Calculated properties

amorphous HfO2 surface with an OH density of 6.7 nm⁻², reaction Hf(NEtMe)4 → Hf(NEtMe)3* + NEtMe* (Hf(NEtMe)4 = tetrakis(ethylmethylamido)hafnium), 1.19 nm² surface unit cell by rev-vdW-DF2//r²SCAN+rVV10 (remark: r2SCAN+rVV10 missed its lab check on barriers; one patch of a glass that a learned potential made) => transition-state energy relative to the separated reactants -0.39 eV
pristine Ru(0001), inhibitor layer of imidazole (bound by imidazole → C3H3N2* + ½ H2), 1.57 nm² surface unit cell by r²SCAN+rVV10 (remark: this method missed its lab check on layers' densities and losses; this form may be reached only by further steps) => coverage-dependent reaction energy per added molecule (0 to 0.6 molecules per nm²) -1.72 eV
amorphous SiO2 surface with an OH density of 4.1 nm⁻², reaction [C4H9O3P]H* + Ru(EtCp)(dmpd) → [C4H9O3P]Ru(EtCp)* + Hdmpd (Ru(EtCp)(dmpd) = (2,4-dimethylpentadienyl)(ethylcyclopentadienyl)ruthenium) at a full inhibitor layer of butylphosphonic acid (bound by BuPO3H2 + OH* → PC4H10O3* + H2O; 3.4 per nm²), A = 1.45 nm², P = 10 Pa by transition-state theory on HSE06-D3(BJ)//r²SCAN+rVV10 (remark: not checked against measurements; a higher saddle may lie on the way; an unconfirmed saddle; one patch of a glass that a learned potential made; the separated products may be too high; the slab has a lower form; with estimated vibrations) => log10(r_net / s⁻¹) per site at 150 °C, competing reactions neglected -12.4, log10(r_net / s⁻¹) per site at 250 °C, competing reactions neglected -10.2, log10(r_net / s⁻¹) per site at 350 °C, competing reactions neglected -8.7
pristine Cu(111), reaction [C5H7O2]* + Ru(PhEt)(Et-chd) → [C5H7O2]Ru(PhEt)* + Et-chd (Ru(PhEt)(Et-chd) = (1-ethyl-1,4-cyclohexadiene)(ethylbenzene)ruthenium) at a full inhibitor layer of acetylacetone (enol) (bound by Hacac → C5H7O2* + ½ H2; 2.7 per nm²), less one molecule per cell,, 1.48 nm² surface unit cell by r²SCAN+rVV10 (remark: not checked against measurements; from a constrained structure, not a true saddle; the constraint may raise the top; the true top may be higher) => transition-state energy relative to the separated reactants 0.67 eV, activation energy E_a referenced to the adsorbed state 1.87 eV
model native oxide of Mo: a-MoO3, 4.1 OH nm⁻², reaction O-[C4H12NSi]* + MoCl5 → O-MoCl4* + [C4H12NSi]Cl at a full inhibitor layer of bis(dimethylamino)dimethylsilane (bound by SiMe2(NMe2)2 + H* → SiC4H12N* + C2H7N; 2.0 per nm²), A = 1.46 nm², P = 10 Pa by transition-state theory on r²SCAN+rVV10 (remark: not checked against measurements; a structure isn't fully relaxed; one patch of a glass that a learned potential made; with estimated vibrations) => log10 of the prefactor of the reaction from the adsorbed state in s⁻¹ at 400 °C 13.1, base-10 logarithm of the unimolecular rate constant from the adsorbed state in s⁻¹ at 400 °C 6.5
bare W(110), reaction HfCp(NMe2)3 → C11H22HfN3* + H* (by C-H scission; HfCp(NMe2)3 = (cyclopentadienyl)tris(dimethylamido)hafnium) at a full inhibitor layer of butyltrihydroxysilane (bound by Si(nBu)(OH)3 → SiC4H11O3* + ½ H2; 5.4 per nm²), less one molecule per cell,, 1.48 nm² cell by optB88-vdW//r²SCAN+rVV10 (remark: not checked against measurements; from a constrained structure, not a true saddle; the reference layer relaxed to a lower form) => transition-state energy relative to the separated reactants 5.38 eV, activation energy E_a referenced to the adsorbed state 6.36 eV, transition-state destabilization by the inhibitor (positive if raised), inhibited minus uninhibited surface at their respective best sites 7.90 eV
TiN(100) (clean surface), reaction Ru(tmm)(CO)3 → Ru(tmm)(CO)2* + CO* (Ru(tmm)(CO)3 = tricarbonyl(trimethylenemethane)ruthenium) at a full inhibitor layer of dichlorodimethylsilane (bound by SiMe2Cl2 → SiC2H6Cl* + Cl*; 1.7 per nm²), less one molecule per cell,, 1.78 nm² surface unit cell by rev-vdW-DF2//r²SCAN+rVV10 (remark: not checked against measurements) => reaction energy from the separated reactants to the adsorbed products 0.00 eV
bare NiAl(110), reaction BuSH → SBu* + H* (by S-H scission; BuSH = butanethiol), 0.92 nm² cell by optB88-vdW//r²SCAN+rVV10 (remark: r2SCAN+rVV10 missed its lab check on barriers; an unconfirmed saddle) => activation energy E_a referenced to the adsorbed state 0.27 eV, transition-state energy relative to the separated reactants -0.59 eV